First-principles data

initially bare Si0.5Ge0.5(100), with buckled dimers (p(2×2)), after adsorbing 6.5 HF per nm², reaction HF(g) → HF(surface, split or whole), 1.23 nm² cell
functional: (RPA+rSE)@PBEsol//r2SCAN+rVV10
remark: r2SCAN+rVV10 missed its lab check on metals; a rebuilt layer, which a real surface needn't reach; one random arrangement of the alloy
average reaction energy from zero to this coverage: -2.24 eV

SiN(CH3)2 on Ru/Si-terminated RuSi(110) (CsCl type) with 14.4 Si/nm² precoverage, 0.97 nm² cell
functional: rev-vdW-DF2
remark: this method missed its lab check on clean surfaces; the surface itself rearranges
formation energy w.r.t. CH4(g) + NH3(g) + SiH4(g) + H2(g): 1.11 eV
E_ads − E_ads(clean surface), positive if weaker: 0.77 eV

a 3-atom Pd cluster on Al(111), lowest form found, unreacted with the surface
functional: GGA-PBEsol
remark: the same calculation in r2SCAN+rVV10 missed its lab check
−E_form per atom of the adsorbed cluster, relative to isolated adatoms (positive = stable): 0.17 eV
detachment energy of one atom to an isolated adatom: 0.32 eV
E/atom above the bulk metal: -0.40 eV
Eb/n relative to isolated gas-phase atoms (positive = bound): 4.84 eV

CuAu-type In0.5Ga0.5As, pair made of Zn at the Ga position and H in an interstitial position, In and Ga in alternate (001) planes (the real alloy is mostly random), charge 0, Cs symmetry, local vibrational mode: the 2nd highest of 3, a bend or wag of H across its bond to As
functional: r²SCAN
mode kinetic energy fraction on the defect H: 0.96
modal KE fraction (As neighbour, 1.52 Å from defect H): 0.02
angle between the c axis and the displacement of the defect H atom: 39 degrees

amorphous multicomponent oxide with In, Ga and Zn cations in a mole ratio of 2:1:3, Zn atom (bonded to 4 O; to 5 O without the defect; 3.29 Å from the defect) at an O vacancy (charge +2; the missing O was bonded to 1 In and 3 Zn; nearest metals Zn at 1.9 Å, Zn at 2.1 Å, In at 2.5 Å, Zn at 2.6 Å and Zn at 3.1 Å)
functional: HSE06 on r2SCAN geometries
remark: such values missed their lab check; a learned potential made the glass
⁶⁷Zn quadrupole coupling C_Q (eQV_zz/h): -26.3 MHz

amorphous multicomponent oxide with In, Ga and Zn cations in a mole ratio of 10:1:1, In atom (bonded to 6 O; 3.33 Å from the defect) at an O vacancy with one H 2.5 Å away (charge -1; as H on metal; the missing O was bonded to 3 In and 1 Ga; the metals nearest to the vacant site are Ga at 1.6 Å, In at 2.1 Å, In at 2.2 Å, In at 2.4 Å and In at 3.6 Å)
functional: HSE06 on r2SCAN geometries
remark: such values missed their lab check, which had only other elements; a learned potential made the glass; the structure isn't a minimum in HSE06; metals trap two of the electrons, and in HSE06 such forms are almost never as stable as charge +1
nuclear quadrupole interaction constant C_Q(¹¹⁵In): -400 MHz

Al-doped polar orthorhombic ZrO2 (Pca2₁) with Al on 6.25% of cation sites, compensating vacancies on 1.56% of O sites, and the dopants filling adjacent cation planes normal to b in turn, stress-free, Zr30Al2O63 cell, uniform polarization reversal with oxygen crossing the cation planes, through Pbcm
functional: r2SCAN+rVV10
remark: not checked against measurements
switching barrier Eb: 143.8 meV per formula unit
energy of the polarization-reversed state with respect to the starting state, for a fixed dopant arrangement: 0.1 meV per formula unit
spontaneous polarization Ps (half the switched charge along c): 75.1 μC/cm²

chlorinated monoclinic-phase HfO2(-111), 2.3 nm⁻² terminal Cl plus 6.9 nm⁻² bridging Cl, one impact of a neutral 15 eV Ar atom, incident along the normal, aimed at a point 0.1 Å from the highest atom, which is Cl, on a line that passes 0.07 Å from Cl 2.1 Å above the top and 0.70 Å from Hf 0.2 Å below the top, slab at 0 K
functional: r2SCAN molecular dynamics
remark: one trajectory, not a mean
Ar projectile depth at deepest penetration (from the topmost host atom, positive downward): -3.50 Å
minimum over time of the distance from the projectile to the nearest Cl atom: 1.82 Å

Ir in Fm-3m, No. 225, cobalt impurity atom on the (111) facet, unreconstructed, with the B step (close-packed, with a triangular microfacet), on the vicinal (332) surface with terraces 12.5 Å wide, one Co per 8.1 Å of step, with Co attached to the step as an adatom
functional: GGA-PBEsol
height relative to the unrelaxed step edge: -0.25 Å
Δx from the unrelaxed step edge (+x towards the lower terrace): 2.11 Å
shortest cobalt-iridium distance: 2.41 Å

wet chemical oxidation of the Ge-Si bond in SiGe (cluster model GeH2(SiH3)-SiH3) by aqueous H2O2, 4 further explicit waters, etchant at 1 mol/L, multistep oxidation
functional: r2SCAN-D4/SMD//B3LYP-D4
remark: this method missed its lab check; ωB97M-V's barriers for Ge and SiGe are far above those from measured etch rates
activation free energy at 25 °C (largest rise from the reactants or any earlier minimum): 88.6 kJ mol⁻¹
common logarithm of the transition-state theory (TST) rate per bond per second in 1 molar etchant at 25 °C: -2.7

amorphous indium gallium oxide with an atomic In:Ga ratio of 2:1, O atom (neighbours Ga at 1.84 Å (which has 4 O), Ga at 1.89 Å (4 O), In at 2.18 Å (5 O); 3.05 Å from the defect) at an O vacancy holding one H (charge -1; as H on metal; the missing O was bonded to 1 In and 2 Ga; nearest metals In at 1.5 Å, Ga at 2.1 Å, Ga at 2.1 Å, In at 3.2 Å and Ga at 3.4 Å)
functional: HSE06 ΔSCF on r2SCAN geometries
remark: not checked against measurements; a learned potential made the glass; the structure isn't a minimum in HSE06; it may ionize in a larger cell; metals trap two of the electrons, and in HSE06 such forms are almost never as stable as charge +1; without the cell's charged background, about 0.2 eV higher per unit of positive charge
O 1s core-level binding energy shift relative to the O average in the defect-free film: 0.53 eV

ring fragment cyclo[CH(SiCl3)CHCHCHCH] adsorbed on the Si-terminated Mo5Si3(110) facet
functional: rev-vdW-DF2
remark: this method missed its lab check on binding energies
harmonic Gibbs free energy of adsorption at 10 Pa and 200 °C: -0.17 eV
harmonic Gibbs free energy of adsorption at 10 Pa and 300 °C: 0.14 eV
harmonic Gibbs free energy of adsorption at 10 Pa and 400 °C: 0.45 eV